formula & case & theory & remark & effective coordination number CN_eff for cation plane 1, starting from the surface with positive polarization charge & effective coordination number CN_eff for cation plane 2, starting from the surface with positive polarization charge & effective coordination number CN_eff for cation plane 3, starting from the surface with positive polarization charge & effective coordination number CN_eff for cation plane 4, starting from the surface with positive polarization charge & effective coordination number CN_eff for cation plane 5, starting from the surface with positive polarization charge & effective coordination number CN_eff for cation plane 6, starting from the surface with positive polarization charge \\
\hline
a free-standing (001) film of 6 cation layers cut from polar orthorhombic (Pca21) ZrO2 & polar axis c, with 2 HF taken up on each face per 27 Å² cell, faces named by its polarization as cut & r2SCAN+rVV10 & not checked against measurements; the film left that phase as it relaxed, and what it became depends on the search & 6.8 & 6.7 & 6.7 & 6.7 & 6.7 & 6.8 \\